## beta-N₄Si₃ in P6₃/m, no. 176, magnesium on the silicon site adjacent to titanium on the silicon site, charge -2, C1 symmetry, local vibrational mode: the 4th highest of 4, mostly of atoms other than the defect's Mg, in a phonon gap
r2SCAN results
remark: its lab check passed, but had no case like this
ω_harm: 787 cm-1
harmonic frequency with ²⁶Mg replacing ²⁴Mg at the defect's Mg site: 786 cm-1